formula; space group; system; functional; remark; ⁷⁵As nuclear quadrupole coupling constant [MHz]; N↑ − N↓ in the atom's Voronoi cell [electrons]
zinc-blende GaAs; F-43m; Pt on Ga's site, charge +1, spin 1, about Cs symmetry, nucleus: As with 4 Ga at 2.45 to 2.46 Å, 6.2 Å from the atom with the most spin, mean of 2 alike, the lower in isotropic coupling's size of 2 such; DD-PBE0 on HSE06 geometries; "the ground state is unsure; sensitive to the k-mesh"; 9.15; 0.037